| Compound | Case | Method | Remark | Result |
|---|---|---|---|---|
| (1̄11) face of monoclinic-phase HfO₂ hydroxylated to 2.3 terminal and 2.3 bridging OH nm⁻² with 2.3 coadsorbed H₂O nm⁻² | C atom (in C5HF6O2; bonded to 3 F and C; one of 2 alike) of reacted hexafluoroacetylacetone (enol) (split into C5HF6O2 (on Hf) and H (on O)), coverage 0.76 per nm² | HSE06 ΔSCF on r2SCAN+rVV10 geometries | not checked against measurements; other products may be lower | C 1s BE shift relative to the free Hhfac molecule (C bonded to 3 F and C), 2-atom average -1.53 eV |
| hydroxylated α-cristobalite SiO₂(101) (single silanols, 4.9 OH/nm²) | C atom (in C6H18ClInSbSi2; bonded to 3 H and Si; one of 6 alike) of the adsorbed product of the step O-InCl2* + Sb(SiMe3)3 → O-InCl(Sb(SiMe3)2)* + SiMe3Cl (earlier: InCl3 monomer binds at O-H and loses Cl as HCl), coverage 0.61 per nm² | r2SCAN ΔSCF on r2SCAN+rVV10 geometries | not checked against measurements; the product may have lower forms; less sure, as electrons probably drifted into a level that the hole pulls down | core-level C 1s binding-energy shift (relative to C bonded to 3 H and Si in gaseous Sb(SiMe3)3) 0.22 eV; final-state (screening) part of the C 1s shift (relative to C bonded to 3 H and Si in gaseous Sb(SiMe3)3) -0.49 eV |